Simulation summary

Zn<sub>2</sub>O<sub>2</sub>F<sub>4</sub> (C2/m, monoclinic) / r2SCAN+rVV10 / in-plane electron mass: 18 m0 / electron density-of-states effective mass: 8.6 m0 / effective conduction band density of states (300 K): 6.3e+20 per cm³ / CB1–CB2 separation within the CBM spin channel: 0.01 eV / m<sub>dh</sub>*: 34 m0 / hole effective density of states (Nv) at 300 K: 5e+21 per cm³
YHBr<sub>3</sub> (P2/c, monoclinic) / r2SCAN+rVV10 / in-plane electron mass: 1.9 m0 / electron density-of-states effective mass: 4.0 m0 / effective conduction band density of states (300 K): 2e+20 per cm³ / energy of the next conduction band above the lowest one: 0.18 eV / hole effective mass: 2.3 m0 / effective hole mass in the layer plane: 6.4 m0
LiI·H<sub>2</sub>O (Pmma, orthorhombic) / r2SCAN+rVV10 / in-plane electron mass: 0.57 m0 / electron density-of-states effective mass: 0.50 m0 / effective conduction band density of states (300 K): 8.8e+18 per cm³ / energy of the next conduction band above the lowest one: 0.08 eV / hole effective mass: 0.90 m0 / effective hole mass in the layer plane: 1.0 m0
C7H7NO6Sr (P-1) / r2SCAN+rVV10 / in-plane electron mass: 5.0 m0 / electron density-of-states effective mass: 4.7 m0 / effective conduction band density of states (300 K): 2.6e+20 per cm³ / energy of the next conduction band above the lowest one: 0.25 eV / hole effective mass: 5.1 m0 / effective hole mass in the layer plane: 3.6 m0
Re2SeS3 (P-1, no. 2) / r2SCAN+rVV10 / in-plane electron mass: 0.53 m0 / electron density-of-states effective mass: 1.1 m0 / effective conduction band density of states (300 K): 2.9e+19 per cm³ / energy of the next conduction band above the lowest one: 0.60 eV / hole effective mass: 1.3 m0 / effective hole mass in the layer plane: 1.4 m0
C<sub>7</sub>H<sub>6</sub>N<sub>4</sub>NiS<sub>2</sub> (P2<sub>1</sub>/c, monoclinic) / r2SCAN+rVV10 / in-plane electron mass: 26 m0 / electron density-of-states effective mass: 11 m0 / effective conduction band density of states (300 K): 9e+20 per cm³ / CB1–CB2 separation within the CBM spin channel: 0.08 eV / hole effective mass: 5.0 m0 / effective hole mass in the layer plane: 3.4 m0
ScTeCl (Pmmn, orthorhombic) / r2SCAN+rVV10 / in-plane electron mass: 1.1 m0 / electron density-of-states effective mass: 2.6 m0 / effective conduction band density of states (300 K): 1.1e+20 per cm³ / energy of the next conduction band above the lowest one: 0.00 eV / hole effective mass: 0.37 m0 / effective hole mass in the layer plane: 0.25 m0
SiS<sub>2</sub> (P2<sub>1</sub>/c, monoclinic) / r2SCAN+rVV10 / in-plane electron mass: 0.62 m0 / electron density-of-states effective mass: 1.3 m0 / effective conduction band density of states (300 K): 3.5e+19 per cm³ / energy of the next conduction band above the lowest one: 0.09 eV / hole effective mass: 7.2 m0 / effective hole mass in the layer plane: 6.2 m0